the reaction Mo(EtCp)* + H* → Mo* + EtCpH* on Mo(110) (EtCpH: 1-ethylcyclopentadiene) was studied in harmonic transition-state theory on optB88-vdW//rev-vdW-DF2 (remark: the same calculation in rev-vdW-DF2 missed its lab check on barriers; the saddle is only one stage's, and another may be higher; DFT didn't follow the whole path), where its log10 of the forward rate constant in s⁻¹ (200 °C, per site at unit coverages) equals -6.8, its log10 of the forward rate constant in s⁻¹ (300 °C, per site at unit coverages) equals -3.4, its log10 of the forward rate constant in s⁻¹ (400 °C, per site at unit coverages) equals -0.9 and its log10 of the backward rate constant in s⁻¹ (300 °C, per site at unit coverages) equals 3.2.
Within harmonic transition-state theory on r2SCAN+rVV10//rev-vdW-DF2, the surface reaction CHCCHCCHCO_ads → CHCCHCCH_ads + CO_ads over Ru(0001) (remark: the same calculation in rev-vdW-DF2 missed its lab check on barriers) is found to have a log10 of the forward rate constant in s⁻¹ (200 °C) of 2.2, a log10 of the forward rate constant in s⁻¹ (300 °C) of 4.2, a log10 of the forward rate constant in s⁻¹ (400 °C) of 5.6 and a log10 of the backward rate constant in s⁻¹ (300 °C, per site at unit coverages) of -0.1.